Simulation summary

| Crystal | Symmetry | Functional | Magnetization M [Bohr magnetons per atom] |
|---|---|---|---|
| MnF3 | R-3c | r2SCAN | 1.00 |
| Ba4Sn11NbO16 | Pm | r2SCAN | 0.00 |